formula, space group, theory, remark, E_f [eV/atom], measured
CsZnAlP2, C2/m, DFT-HSE06, -, -0.6, -
Y3FeAl5, P-62m, SOGGA, not the ground state, -0.4, -
Hg2Zn3SSe4, R3m, PBEsol+D3(BJ), -, -0.4, -
ZrPd6Ga, Amm2, DFT-r2SCAN, -, -0.7, -
WV4C5, P3m1, PET-MAD-S 1.6 (machine-learned potential), -, -0.1, -
V3WTi2C6, P-3m1, DFT-PBEsol, -, -0.6, -
Pb3HgSe2Te2, R-3m, SevenNet-0 (machine-learned potential), -, -0.4, -
Be2Cd3SSe4, I-4m2, PET-MAD-S 1.6 (machine-learned potential), -, -0.8, -
Sr2CrO3H, Immm, DFT-HSE06, not the ground state, -2.2, -
PbSnO2Br2, P4mm, rev-vdW-DF2, -, -1.2, -
VNbO4, P-421m, LAK, doubtful: it includes the strain energy of another functional's geometry, -2.8, -
Zn2SnGeP4, P1, DFT-r2SCAN, -, -0.3, -
Ba3In2Se6, I4/mmm, DFT-PBEsol, -, -1.3, -
Mg2HgCdSe4, P3, PET-OMat-S+D3(BJ) (machine-learned potential), -, -0.8, -
titanium diboride (TiB2), R-3m, SCAN, doubtful: it includes the strain energy of another functional's geometry, -0.7, "TiB2 (hexagonal, P6/mmm): formation enthalpy -324.1 kJ/mol, or -1.12 eV/atom"
Pb2LaTaO6, R-3, vdW-DF-C09, -, -2.5, -